{"compound": "Ti3Au2Al", "space_group": "#123", "method": "DFT (r2SCAN)", "states at Fermi level with spin-orbit coupling [per eV per atom]": 0.56}
{"compound": "FePt2Be", "space_group": "P4/mmm", "method": "DFT (r2SCAN)", "states at Fermi level with spin-orbit coupling [per eV per atom]": 0.34, "cohesive energy with spin-orbit coupling [eV/atom]": 5.23}
{"compound": "SmCoSb3", "space_group": "#57", "method": "DFT (r2SCAN)", "remark": "4f levels left out", "states at Fermi level with spin-orbit coupling [per eV per atom]": 0.42}
{"compound": "Ba6Ge2Bi", "space_group": "#71", "method": "DFT (r2SCAN)", "states at Fermi level with spin-orbit coupling [per eV per atom]": 0.27}